DFT results

Q: What does harmonic transition-state theory on optB88-vdW//rev-vdW-DF2 give for the reaction Ti(CH3CH(CH3)O)3(NH2)* → Ti(CH3CH(CH3)O)2(NH2)* + CH3CH(CH3)O* on N/Ti-terminated TiN(100) (remark: the same calculation in rev-vdW-DF2 missed its lab check on barriers)?
A: The log10 of the forward rate constant in s⁻¹ at 200 °C is -4.4, the log10 of the forward rate constant in s⁻¹ at 300 °C is -1.3, the log10 of the forward rate constant in s⁻¹ at 400 °C is 0.9 and the log10 of the reverse rate constant in s⁻¹ at 300 °C, per site at unit coverages is 9.2.

Task: estimate the r²SCAN result for Y$_{2}$Pd$_{2}$In in P4/mbm, #127 (cell and coordinates from the r²SCAN meta-GGA).
Answer: resistivity–mean free path product for transport along a, constant-λ approximation 22.4 ×10⁻¹⁶ Ω m², ρλ along the c axis at constant λ 14.8 ×10⁻¹⁶ Ω m² and product of bulk resistivity and electron mean free path ρ$_{0λ}$ (constant λ, conductivity averaged over directions) 19.1 ×10⁻¹⁶ Ω m²

Q: What does HSE06 give for a vacant Hf site in ferroelectric orthorhombic HfO$_{2}$ (total spin moment of 0 μB in the 0 charge state and 1 μB in the -1 charge state) (remark: the same atoms are lower as another defect; a lower electronic state was found; the carrier changes its orbital on the way; one vibration describes it poorly; from an extrapolated curve; such barriers missed their lab check, and real ones can be far lower)?
A: The ΔE$_{b}$ for electron capture, q = 0 (classical, from potential energy curves along the configuration coordinate) is 0.00 eV.

Task: estimate the r2SCAN+rVV10 result for the reaction CH3O3S* + H2 → MeSO3H + H* at a full inhibitor layer of methanesulfonic acid (bound by MeSO3H → CH3SO3* + ½ H2; 5.7 per nm²) on clean Ru(0001) (1.57 nm² periodic slab model) (remark: this method missed its lab check on layers' densities and losses; a higher saddle may lie on the way; the reference surface relaxed to a lower form).
Answer: ΔE‡ (from the adsorbed state) 1.57 eV and transition-state level, with the zero of energy at the separated reactants 0.80 eV

Q: What does r²SCAN give for wurtzite AlN co-doped with Ca (16.7% of cation sites) and Si (16.7% of cation sites) ((0001) thin film under -3% biaxial strain, one quasirandom Al$_{32}$Ca$_{8}$Si$_{8}$N$_{48}$ supercell, monodomain state) (remark: not checked against measurements)?
A: The C11 is 348 GPa, the C12 is 155 GPa, the C13 is 100 GPa, the C33 is 332 GPa and the C44 is 80 GPa.

Task: estimate the transition-state theory on PBE0-D3(BJ) result for the gas-phase reaction ZnCl(NHiPr) → ZnCl(NH2) + propene (remark: not checked against measurements).
Answer: base-10 logarithm of the high-pressure limiting rate constant (in s⁻¹) at 200 °C -15.8, base-10 logarithm of the high-pressure limiting rate constant (in s⁻¹) at 300 °C -10.7 and base-10 logarithm of the high-pressure limiting rate constant (in s⁻¹) at 400 °C -7.1

Task: estimate the PBEsol result for a substitutional S impurity at the Si site in orthorhombic NiSi in Pnma, #62 (remark: not checked against measurements).
Answer: lowest eigenvalue of the elastic dipole tensor (positive for lattice expansion) 0.9 eV, second-largest principal component of the elastic dipole tensor (positive if the defect expands the lattice) 1.7 eV and largest eigenvalue of the defect force-dipole tensor (positive when the defect expands the lattice) 2.1 eV

Q: What does HSE06 give for S on N's site in β-Si3N4 in P63/m (in its lowest form at each charge) (remark: a doubtful state; not checked against measurements)?
A: The lowest principal elastic dipole moment at charge -1 and E$_{F}$ = E$_{v}$ (positive sign: defect expands the lattice) is 6.7 eV, the middle eigenvalue of the elastic dipole tensor, charge state -1, E$_{F}$ at the valence band maximum (positive for lattice expansion) is 14.8 eV and the largest eigenvalue of the defect force-dipole tensor at charge -1, with the Fermi level at the valence band edge (positive when the defect expands the lattice) is 25.1 eV.

Q: What does RPBE on r2SCAN geometries give for one impact of a neutral 15 eV Ar atom on rearranged form of amorphous SiO2 with F (incident along the normal, aimed at a point 0.1 Å from the middle of the widest gap between the top atoms, on a line that passes 1.84 Å from F 0.5 Å below the top and 1.56 Å from O 1.2 Å below the top, slab at 0 K, at the moment of the greatest force on the projectile) (remark: not checked against measurements; one trajectory, not a mean; a learned potential made the glass)?
A: The potential energy relative to the slab at rest and the projectile at infinity is 8.25 eV.

Q: What does scalar-relativistic r2SCAN give for a pair of neutral F and Cs atoms in vacuum (lowest electronic state found, head-on collision, vs. center-of-mass energy) (remark: not checked against measurements)?
A: The distance of closest approach r$_{0}$ at E = 1 eV is 1.585 Å, the distance of closest approach r$_{0}$ at E = 3 eV is 1.520 Å, the distance of closest approach r$_{0}$ at E = 10 eV is 1.373 Å, the distance of closest approach r$_{0}$ at E = 30 eV is 1.180 Å, the distance of closest approach r$_{0}$ at E = 100 eV is 0.949 Å and the distance of closest approach r$_{0}$ at E = 300 eV is 0.727 Å.

Q: What does HSE06 (relaxed in HSE06) give for oxygen vacancy in amorphous indium–gallium–zinc oxide (In:Ga:Zn atomic ratio 1:3:6) (average of all samples) (remark: a learned potential made the glass; not checked against measurements)?
A: The activation energy for long-range migration out of the deepest trap site, charge +2 is 1.53 eV.

Q: What does ωB97M-V//ωB97X-D3(BJ) give for gaseous AsFCl2 (name: dichlorofluoroarsine) (remark: not checked against measurements)?
A: The adiabatic ionization potential is 10.84 eV, the adiabatic EA is 1.62 eV and the vertical electron detachment energy of the anion is 3.79 eV.